Calculated properties

r2SCAN gives HfCu2Al (P63/mmc) an E_form of -0.36 eV atom⁻¹.

PBEsol gives a neutral iron vacancy (9-fold site) in Ce2Fe12Co5 (R-3m) (relative to the pure elements, supercell of 38 atoms) (remark: doubtful) a defect formation enthalpy ΔH_f of 1.79 eV.

TM predicts that a copper-on-gold substitution in BaAu2Sn (P63/mmc) (x_Cu = 25%) has a mean density of states in a window of roughly ±0.4 eV centred on E_F of 0.448 states/eV per atom.

LDA gives Mg6CuGaO8 (P4/mmm) a mean density of states in a window of roughly ±0.4 eV centred on E_F of 0.047 states/eV per atom.

optB88-vdW gives WSi4C5 (R3m) (remark: doubtful: the cell's symmetry or starting geometry may have kept it from a lower structure) a mean density of states in a window of roughly ±0.4 eV centred on E_F of 0.256 states/eV per atom.

MS1 predicts that a (100) film of CsVS3 (about 10 Å thick (on the ordered crystal's own axes)) has a total magnetic moment per atom of 0.20 μ_B/atom.

HSE12 gives a neutral nickel vacancy (site 4 of 4) in Mn2PtNi9 (Cmmm) (24-atom supercell) a mean density of states in a window of roughly ±0.4 eV centred on E_F of 0.245 states/eV per atom, a spin polarization near E_F of -27.07 %, a total spin magnetic moment of the cell of 31.61 μB and a largest on-site spin moment of 4.030 μB.

r2SCAN predicts that a (001) slab of Ta6Mo5Co (Immm) (20.2 Å thick film) has an average nearest-neighbor distance ⟨d_NN⟩ of 2.716 Å, a film thickness (nucleus to nucleus) of 18.06 Å and a minimum distance between any two atoms of 2.632 Å.

PBEsol gives Pd5Se2 (C2/c) a lowest zone-center optical phonon frequency (negative if imaginary) of 46.78 cm-1.

r²SCAN+D3(BJ) predicts that an indium-on-hafnium substitution (site 2 of 2) in ordered Hf0.8Zr0.2S2 (P-3m1) (on 1 of 12 sublattice sites) has a calculated largest E_g near the Fermi energy of 0.934 eV and a calculated energy gap between occupied and unoccupied states of 0.000 eV.

r2SCAN gives Ga5As3Se3 (Pmm2) a hole effective mass m_h* harmonically averaged over directions of 0.665 m_e, a VRH shear modulus G of 30.87 GPa, a modulus of elasticity (Hill average) of 77.05 GPa, a Poisson's ratio (Voigt–Reuss–Hill average) of 0.248, a longitudinal wave speed c_L in a polycrystal of 4.256 km s⁻¹ and a S-wave velocity of the polycrystalline material of 2.463 km s⁻¹.

HSE06 predicts that an iridium-on-cobalt substitution in ScRu2CoGa4 (R-3m) (on 1 of 4 sublattice sites) has a mean density of states in a window of roughly ±0.4 eV centred on E_F of 0.251 states/eV per atom.

r2SCAN gives Y6IrO12 (R-3) a largest on-site spin moment of 1.407 μB.

PBEsol predicts that a (001) slab of MgZrSb (I4/mmm) (22.1 Å thick film) has a work function Φ of 3.57 eV.

r²SCAN-L predicts that a rhodium-on-niobium substitution in B-Nb2O5 (C2/c) (on 1 of 8 sublattice sites) has a total spin magnetic moment of the cell of 2 μB and a largest on-site spin moment of 0.864 μB.

PBEsol gives a two-dimensional crystal of Hf4S4Te3Se (remark: doubtful: the reference from which the result counts may be unsound) a mixing energy relative to isostructural HfSTe and HfSSe sheets of 1.534 meV/atom.

HSE06+D3(BJ) predicts that a sheet of Al3B5N5P3 (Cm) (1 layer) has a calculated bandgap energy of 1.62 eV.

PBEsol+DMFT gives an indium-on-silicon substitution in VCrIrSi (F-43m) (x_In = 25%) a largest lasting magnetic moment of any d shell in the paramagnetic regime of 0.340 μB and a largest instantaneous d-electron local moment of 1.931 μB.

PBEsol predicts that a (110) slab of Sc3Ru2Cu (P4/mmm) (4.5 Å thick film) has a surface formation energy of 1.80 J/m2.

LDA gives a (110) slab of ordered Zr0.5Ti0.5Si2 (Pmma) (7.6 Å thick film) a work function Φ of 4.44 eV.

PBEsol gives an indium-on-tin substitution in A15 Nb3Sn (on 1 of 8 sublattice sites) a mean density of states in a window of roughly ±0.4 eV centred on E_F of 1.173 states/eV per atom.

r2SCAN predicts that Hf2S2TeSe (Imm2) has an a-axis lattice constant of 7.602 Å, a cell length b of 7.746 Å, a lattice constant c of 10.68 Å, a theoretical density of 6.630 g/cm3, an average nearest-neighbor distance ⟨d_NN⟩ of 2.620 Å and an average nearest-neighbor distance around Hf (CN = 6) of 2.664 Å.

HSE06+D3 predicts that a two-dimensional crystal of ordered InSe0.5S0.5 (Pmn21) (1L) has a cleavage energy of 0.19 J/m2.

TASK gives a chromium-on-indium substitution (site 1 of 2) in epsilon-InSe (x_Cr = 25%) (remark: doubtful: the moment doesn't fit the electron count, so bands are partly filled on this k-mesh) a total spin magnetic moment of the cell of 3.51 μB and a largest on-site spin moment of 3.421 μB.